First-principles data

Within r2SCAN, Nb (Im-3m, cubic) (under (110)[001] shear, all other stress components relaxed) (remark: the structure may change to another form before the highest stress) is found to have an E_strain at shear strain γ = 3% of 0.4 meV atom⁻¹, an E_strain at shear strain γ = 3.5% of 0.4 meV atom⁻¹, an E_strain at shear strain γ = 7% of 1.8 meV atom⁻¹, an E_strain at shear strain γ = 10.5% of 7.2 meV atom⁻¹, an E_strain at shear strain γ = 14% of 17.7 meV atom⁻¹ and an E_strain at shear strain γ = 17.5% of 33.0 meV atom⁻¹.
The etch step (*CH2)2(*O)SiF + CH3F(g) → (*CH2)2SiF2 + *OCH3 (CH3F breaking the Si-O back bond; CH2 in place of two of the site's O neighbours) on low-cristobalite SiO2(101) carrying 4.9 single silanol (≡Si–OH) sites per nm² (periodic slab with a lateral area of 1.63 nm²) was studied in r2SCAN+rVV10, where its dipole moment change Δμz per cell (z pointing out of the surface, after minus before the step, any volatile product removed) equals 0.01 e Å.
Within r2SCAN+rVV10, the reaction N-H* + SnMe(NMe2)3 → N-SnMe(NMe2)2* + HNMe2 (first ligand exchange) on β-Si3N4(0001) surface with 6.0 NH2/nm² and 6.0 NH/nm² (periodic cell with a 1.50 nm² cross section) is found to have a final-state Sn–N bond length (new bond) of 2.01 Å.
Pt diffusing by the vacancy mechanism in MoP (P-6m2, hexagonal) (Mo sublattice, paired with V_Mo, rich limits at the elemental references or the onset of spontaneous vacancy formation, other compounds not considered) was studied in PBEsol on r2SCAN geometries (remark: the same calculation in r2SCAN missed its lab check; a structure wasn't relaxed in its final electronic state; a saddle isn't fully relaxed; an upper bound; diffusion in real samples may be far faster), where its diffusion activation energy at the equilibrium vacancy concentration under Mo-rich conditions equals 6.08 eV and its diffusion activation energy at the equilibrium vacancy concentration under P-rich conditions equals 4.55 eV.
Within RPBE//rev-vdW-DF2, the Si2H6* → 2 SiH3* reaction on silicon-terminated tetragonal MoSi2(112) precovered with 5.6 iodine atoms per nm² (simulation cell of 1.24 nm² in the surface plane) (remark: the surface itself rearranges; the barrier may be far too high, as the path may not begin at the reactant's lowest pose; the layer rearranges into a higher form than its reference, and a lower one may exist; the search may have missed a lower arrangement of the layer; the reactant is unbound in this method, so this means little) is found to have an activation energy from the adsorbed reactant of 2.86 eV.
Within transition-state theory on r2SCAN on r2SCAN+rVV10 geometries, one triplet O2 molecule in Sc2O3 glass (remark: not checked against measurements; a learned potential made the glass; the search can miss sites where the gas takes an electron or reacts; for the intact gas, which may also react with the glass; may be too low, as a cell with no path isn't counted; uncertain by an order of magnitude or more; a real film may be far more permeable; in some cells what the saddle joins is unconfirmed, or the gas is partly an ion, which semilocal DFT favours, or some of the gas's spin passes to the glass, or a lower path may be missing, or the top is approximate, as no saddle converged, or one of the path's saddles is unconfirmed, so the barrier may be too low) is found to have a log10 permeability in mol/(m s Pa) at 25 °C (dilute-gas limit, median of 4 cells) of -86.9, a log10 permeability in mol/(m s Pa) at 200 °C (dilute-gas limit, median of 4 cells) of -60.7 and a log10 permeability in mol/(m s Pa) at 400 °C (dilute-gas limit, median of 4 cells) of -47.4.
Within r2SCAN molecular dynamics, the recoil ejection of SiF from the surface of Si(110):H (1 H per top Si) after H → F exchange at 7.2 sites/nm² (SiF with 3 Si-Si bonds to the surface given 8.874 eV of translational energy straight out along the normal, its Si starting 1.33 Å under the highest atom, single run in a 1.25 nm² cell at 0 K) is found to have an out-of-plane translational kinetic energy of the SiF group at time 115.29 fs of 0.41 eV and an out-of-plane translational kinetic energy of the SiF group at time 155.79 fs of 0.33 eV.
Nb at an W site in a-Ta40W35Si25 (unweighted average over sites) was studied in PBEsol on r2SCAN geometries (remark: not checked against measurements; a learned potential made the glass; only 2 sites gave a value; sites were chosen for an easy hop of the host's atom), where its binding energy with an adjacent tungsten vacancy, positive when binding is favorable equals 0.00 eV, its migration energy for exchange with a neighbouring W vacancy equals 1.14 eV and its ΔEa vs W self-diffusion, vacancy hop (barrier difference − binding) equals -0.35 eV.
A surface Hf atom (bonded to 6 O, and to O of the adsorbate; 1.8 Å below the adsorbate-free surface's top heavy atom; one of 3 alike) beside intact adsorbed Ti(OMe)4 on hydroxylated monoclinic HfO2 (-111) facet with 2.3 terminal OH and 2.3 μ-OH groups per nm² (adsorbed at an areal density of 0.76/nm²) was studied in r2SCAN ΔSCF on r2SCAN+rVV10 geometries (remark: its lab check passed, but had no case like this; its calibration, in a metal, may not carry over; a bond of the surface opens; less sure for a transition metal in a compound), where its EB(Hf 4f7/2) (adsorbate-free surface E_vac = 0, calibrated to one experimental line) equals 21.51 eV.
Within RPBE//r2SCAN+rVV10, the reaction Al(CH3COO)* + F* + CH3COOH(g) → Al(CH3COO)2* + HF(g) at a top Al atom (originally bonded to 3 O and 3 F) on fluorinated α-Al2O3(0001) with 15.3×10¹⁴ F/cm² (lateral cell area of 1.37 nm²) (remark: not checked against measurements) is found to have a ΔE_uptake of the ligand of 1.03 eV.
Tc on the Al site (TcAl) in AlN (spin-polarized, total moment 5 μB at charge state -1 and 4 μB at charge state -2) was studied in HISS (remark: this method missed its lab check), where its (−/2−) CTL above the VBM equals 5.80 eV and its (−/2−) CTL below the CBM equals 0.82 eV.
Within r2SCAN, the F–Si complex (FO–SiHf) in ordered Hf0.5Zr0.5O2 (Pc, monoclinic) (polar orthorhombic phase, Hf and Zr in alternate (001) planes, charge +1, at a 3-fold site of O, C1 symmetry, local vibrational mode: the 2nd highest of 3, mainly a stretch of O-Si) is found to have a mode kinetic energy fraction on O at 1.63 Å from the defect's Si of 0.47, a KE(defect Si)/KE(mode) of 0.38 and a mode kinetic energy fraction on O at 1.64 Å from the defect's Si of 0.11.
An Al atom (bonded to 3 O at 1.75 to 1.77 Å and 1 H at 1.75 Å; bonded to the added H; 0.5 Å into the amorphous Al2O3 from the interface) at an O vacancy with added H (charge +1; 0.9 Å into the amorphous Al2O3 from the interface) in a stack of amorphous Al2O3 layer on beta-Ga2O3(-201) was studied in r2SCAN ΔSCF on HSE06 geometries (remark: atoms' shifts narrowly missed their lab check; one small model of the interface; the glass has partly ordered; the frozen core made Al's shifts 12% off in test molecules), where its ΔEB(Al 2p) relative to the same atom in the defect-free system equals 0.65 eV.
A C atom (bonded to 3 H and O; one of 3 alike) of intact adsorbed Si(nPr)(OMe)3 on adsorbate-free Ru(0001) (adsorbed at an areal density of 0.63/nm²) was studied in PBEsol ΔSCF on r2SCAN+rVV10 geometries (remark: its lab check passed, but had no case like this), where its C 1s binding energy (referenced to the Fermi level, calibrated to one measured line) equals 286.22 eV.
Within r2SCAN+rVV10//rev-vdW-DF2, the reaction SiH(CH3)3* → Si(CH3)3* + H* on Mo(110) precovered with 10.7 F per nm² (1.12 nm² cell) (remark: the same calculation in rev-vdW-DF2 missed its lab check on clean surfaces' barriers; the layer has a lower arrangement that the search missed; the layer rearranges into a higher form than its reference, and a lower one may exist; the clean surface's value is doubtful; it binds differently on the clean surface) is found to have a coverage-induced shift of the transition-state energy from its clean-surface value, both relative to the gas phase of -0.52 eV.
An O atom (bonded to 3 In; 2.86 Å from the defect) at an O vacancy holding one H (charge +1; as H on metal; the missing O was bonded to 3 In; nearest metals In at 2.1 Å, In at 2.2 Å, In at 2.2 Å, In at 3.0 Å and In at 3.5 Å) in amorphous In-Ga-Zn oxide (In:Ga:Zn = 4:1:1) was studied in HSE06 on r2SCAN geometries (remark: such values missed their lab check; a learned potential made the glass; the sign means little, as η is near 1), where its ¹⁷O quadrupole coupling constant (C_Q) equals 3.91 MHz.
Within PBEsol, the band of the Si-O stretch of OH bonded to Si (mixed with the bend of OH bonded to Si; motion of the slab's own bonds; one mode per cell) at the reacting site after the step O-H* + Hf(NMe2)4 → O-Hf(NMe2)3* + HNMe2 on Si0.5Ge0.5(100), with OH on each dimer's Si and H on its Ge, on alternate sides of the row (lateral cell size 1.2 nm²) (remark: not checked against measurements; one random arrangement of the alloy; the product may have lower forms) is found to have an IR band intensity per simulation cell (electric field along the surface normal) of 35 km/mol.
Cr on Ge's site in rutile GeO2 (P42/mnm) (charge +1, spin 1/2, about D2h symmetry, nucleus: Cr with 6 O at 1.84 to 1.88 Å, part of the defect and with the most spin) was studied in DD-PBE0 on HSE06 geometries (remark: not checked against measurements), where its nuclear quadrupole coupling e²qQ/h of ⁵³Cr equals -39.8 MHz.
Within LAK ΔSCF on r2SCAN geometries, an In atom (with a share of the trapped electrons; neighbours O at 2.16, 2.21, 2.25 and 2.45 Å; nearest metal In at 2.89 Å; 2.93 Å from the defect) at interstitial H (charge -1; as a hydroxyl; nearest metals Zn at 2.4 Å, Zn at 2.9 Å, In at 2.9 Å, Zn at 2.9 Å and In at 3.0 Å) in amorphous In-Zn oxide (In:Zn = 1:3) (remark: not checked against measurements; a learned potential made the glass; it may ionize in a larger cell; metals trap two of the electrons, and in HSE06 such forms are almost never as stable as charge +1; includes a lasting rearrangement of the glass; without the cell's charged background, about 0.2 eV higher per unit of positive charge) is found to have an In 3d core-level shift (CLS) from the mean In binding energy in the pristine film of -0.67 eV.
Ta on the Al site (TaAl) in ordered AlSb0.125As0.875 (F-43m, cubic) (ordered-alloy host, Wyckoff position 16e, coordinated by 4 As atoms (mean bond length 2.48 Å)) was studied in HSE06, where its E_ZPL (electron capture, initial charge +1) equals 0.95 eV, its dFC (electron capture, initial charge state +1) equals 0.12 eV, its average phonon energy for electron capture in charge state +1 equals 38 meV, its lower limit of the Huang-Rhys parameter for electron capture at q = +1 equals 3.2, its classical activation energy for non-radiative electron capture by a centre of charge +1 equals 1.43 eV and its luminescence peak if a centre of charge +1 captures an electron radiatively equals 0.83 eV.
Within PBEsol on r2SCAN geometries, solute Zn atoms in MoN (Pnma, orthorhombic) (chemical-potential range limited by precipitation of the pure elements or by vacancies forming spontaneously, without other compounds as competing phases) (remark: the same calculation in r2SCAN missed its lab check; the perfect host can distort, which makes this less sure; this route is in doubt) is found to have an equilibrium activation energy for diffusion by the Mo vacancy mechanism, relative to its most stable site (Mo-rich limit) of 4.16 eV and an equilibrium activation energy Q for diffusion via Mo vacancies in the N-rich limit, measured from its lowest-energy site of 3.09 eV.
Within r2SCAN ΔSCF on r2SCAN+rVV10 geometries, a surface Zr atom (bonded to 6 O, and to Br of the adsorbate; 1.3 Å below the adsorbate-free surface's top heavy atom; one of 3 alike) beside reacted SiBr4 (split into Br3Si (on O and Zr) and Br (on Zr)) on bare monoclinic ZrO2(-111) (coverage 0.75 per nm²) (remark: its lab check passed, but had no case like this; other products may be lower; less sure for a transition metal in a compound) is found to have a binding energy offset of the zirconium 3d5/2 photoemission peak from the substrate's own peak of -0.03 eV, a Zr 3d5/2 initial-state shift vs. the substrate line of 0.01 eV and a Zr 3d5/2 XPS shift due to final-state effects, measured from the substrate's own peak of -0.04 eV.
CH3OH* dissociation to CH2OH* and H* on the Ir(211) surface with 1.6 preadsorbed EtCp ligands per nm² (simulation cell of 1.82 nm² in the surface plane) was studied in rev-vdW-DF2 (remark: not checked against measurements), where its reaction energy with each species adsorbed separately equals -0.71 eV.
fluorine impurity at the CSL Σ9 (114)[1-10] symmetric tilt boundary in fcc copper (areal solute density 1/1.08 nm⁻²) was studied in RPBE (remark: only its sign in r2SCAN was checked against measurements), where its change in ideal work of separation per segregant atom, Rice-Wang thermodynamic model, segregant at its most favourable site on either fracture surface (negative if embrittling) equals -2.11 eV.
Within r2SCAN, Se-substituted In2O3 (Ia-3, 4.17% of the O sublattice, dopant concentration 1.9×10²¹ cm⁻³) (non-SOC calculation, ordered array of neutral impurities, host at its undoped r2SCAN lattice constants) (remark: not checked against measurements) is found to have a calculated mean position of the lowest impurity band within the gap above E_VBM of 0.32 eV, a calculated lowest in-gap impurity band, lower edge relative to the valence band maximum of 0.14 eV, a calculated top of the lowest impurity band in the band gap, measured from the valence band maximum of 0.48 eV, a lowest gap impurity band occupation of 100 %, a Se weight of the lowest impurity band in the band gap of 25 % and a localization on the atoms neighbouring Se of the lowest in-gap impurity band of 9 %.
An In atom (neighbours O at 2.06, 2.15, 2.23, 2.23 and 2.39 Å; H at 1.83 Å; nearest metal Zn at 3.03 Å; 1.83 Å from the defect) at interstitial H (charge -1; as H on metal; nearest metals In at 1.8 Å, In at 2.1 Å, Zn at 2.2 Å, Zn at 2.4 Å and Zn at 3.2 Å) in amorphous mixed oxide of indium, gallium and zinc in the atomic proportions 1:1:4 was studied in HSE06 ΔSCF on r2SCAN geometries (remark: not checked against measurements; a learned potential made the glass; usually not the lowest form at this charge; without the cell's charged background, about 0.2 eV higher per unit of positive charge), where its In 3d core-level shift (CLS) from the mean In binding energy in the pristine film equals -0.28 eV.
Within PBE0-D3(BJ)//ωB97X-D3(BJ), the homogeneous gas reaction in which IrH(PF3)3 oxidatively adds CH3OH to afford IrH2(CH3O)(PF3)3 (remark: the same calculation in ωB97M-V missed its lab check on activation energies; the saddle lies below the product; strong spin-orbit coupling is left out) is found to have an activation enthalpy at 298 K relative to the separated reactants on the singlet surface of 86.6 kJ/mol.
Within HSE06 on r2SCAN geometries, an In atom (bonded to 4 O; to 5 O without the defect; 2.48 Å from the defect) at an O vacancy (charge +2; the missing O was bonded to 1 In and 3 Zn; nearest metals Zn at 2.0 Å, Zn at 2.5 Å, In at 2.5 Å, Zn at 2.9 Å and Zn at 3.2 Å) in low-density non-crystalline InGaZnO4 (mass density 4.75 g/cm³) (remark: such values missed their lab check, which had only other elements; a learned potential made the glass) is found to have a C_Q(¹¹⁵In) of 258 MHz.
Within HISS, an O dangling bond (backed by one Ge) near the interface of GeO2 on Ge(110) (1.8 Å into the amorphous GeO2 from interface 1, total charge 0, reaction: O-H → bare O + H in a nearby bond) (remark: one path at one site in one model; the atom ends bonded to another, not bare; not checked against measurements) is found to have a reverse energy barrier of 0.94 eV and a ΔE = E_final − E_initial of 2.40 eV.
Mn on Mg's site in rutile MgF2 (P42/mnm) was studied in r2SCAN, where its d_min(Mn–F), q = 0 equals 2.07 Å and its off-centre displacement of the Mn atom at charge 0 equals 0.00 Å.
Within PBEsol on HSE06 geometries, the Ge–vacancy complex (GeY–VO) in cubic Y2O3 (charge 0, spin 1/2, on the Y site with 6 O at a mean 2.28 Å, about C1 symmetry, nucleus: Y with 5 O at 2.16 to 2.35 Å, 3.68 Å from the atom with the most spin) (remark: this charge is never the stable one; the isotropic part lacks core polarization) is found to have a ⁸⁹Y Fermi contact coupling a_iso of -14.0 MHz and a ⁸⁹Y dipolar hyperfine coupling constant T (A∥ = A_iso + 2T) of -2.16 MHz.
Within r2SCAN+rVV10, a Re adatom on Zn(0001) (remark: this method missed its lab check on metal adatoms; functionals disagree on its spin) is found to have an adatom adsorption energy E_ads (gas-phase atom as zero, negative if bound) of -3.217 eV.